| formula | symmetry | method | DOS(EF) (with SOC) [per eV per atom] |
|---|---|---|---|
| Y₈Sb₃Te₄ | C2/m | r²SCAN+rVV10 | 0.45 |